Q: What does HSE give for Ga on Zr's site next to interstitial F in monoclinic ZrO2 (P21/c) (charge -1, spin 1/2, about C1 symmetry, nucleus: O with 3 Zr at 2.06 to 2.14 Å, 2.49 Å from the atom with the most spin) (remark: this charge is never the stable one)?
A: The spin-up minus spin-down p occupation in the atom's PAW sphere is 0.030 electrons.

Q: What does HSE give for the nitrogen-nitrogen pair (N_O–N_O) in ferroelectric orthorhombic HfO2 (charge +3, spin 1/2, on the O site with 3 Hf at a mean 2.10 Å and the O site with 4 Hf at a mean 2.18 Å, about C1 symmetry, nucleus: O with 3 Hf at 2.04 to 2.16 Å, 2.62 Å from the atom with the most spin) (remark: the electron may be partly the host's own)?
A: The spin-up minus spin-down p occupation in the atom's PAW sphere is 0.019 electrons.

Task: estimate the HSE result for the lanthanum-carbon pair (La_Al–C_O) in corundum (Al2O3) (charge +1, spin 1/2, about C1 symmetry, nucleus: O with 3 Al at 1.82 to 2.14 Å, 2.35 Å from the atom with the most spin) (remark: this charge is never the stable one).
Answer: spin-up minus spin-down p occupation in the atom's PAW sphere 0.105 electrons

Q: What does HSE give for Co on Al's site in wurtzite AlN (P63mc) (charge 0, spin 2, about Cs symmetry, nucleus: N with 3 Al at 1.88 to 1.91 Å and 1 Co at 1.93 Å, 1.93 Å from the atom with the most spin, mean of 3 alike)?
A: The spin-up minus spin-down p occupation in the atom's PAW sphere is 0.127 electrons.